| Formula | Space group | System | Functional | Density of states within about 0.4 eV of the Fermi level [states/eV per atom] |
|---|---|---|---|---|
| Hf<sub>12</sub>ZrAl<sub>3</sub> | P4/mmm | neutral Zr-on-Al antisite (site 2 of 2), cell size N<sub>atoms</sub> = 32 | DFT-PBEsol | 1.051 |